Q: What does DFT (r2SCAN) give for WIrCo2 (space group Ama2)?
A: The M_tot per cell is 13.79 μB and the largest local spin magnetic moment μ_spin is 1.137 μB.

Q: What does MS0 give for the Re_{Si} defect (site 1 of 2) in SiO₂ (space group No. 15) (on 1 of 18 sublattice sites)?
A: The M_tot per cell is 1.001 μB and the largest local spin magnetic moment μ_spin is 0.777 μB.